molybdenum(IV) telluride (MoTe2), sheet, +1% in-plane uniaxial strain perpendicular to the shortest lattice vector
functional: DFT-PBEsol
calculated energy gap: 0.00 eV

Cu4In7Sb (R3m)
functional: SevenNet-0 (machine-learned potential)
elastic stiffness c44: 10.21 GPa
Poisson's ratio (Hill): 0.413
speed of sound (longitudinal, polycrystalline): 3.092 km/s
polycrystalline shear wave velocity: 1.192 km/s
elastic Debye temperature θD: 143.1 K